DFT results

formula; theory; remark; thermodynamic energy threshold E_thr at 0 K [eV]
gas-phase EI fragmentation pathway Rh(NH2)(OAc)2 + e⁻ → [Rh(OAc)2]⁺ + NH2 + 2e⁻; ωB97M-V//ωB97X-D3(BJ); "not checked against measurements; a ground state's spin is unsure"; 10.40
gas-phase dissociative electron attachment e⁻ + MoMeF3 → MoF3⁻ + CH3; B2GP-PLYP-D3(BJ)//ωB97X-D3(BJ); "not checked against measurements; a ground state's spin is unsure"; 1.05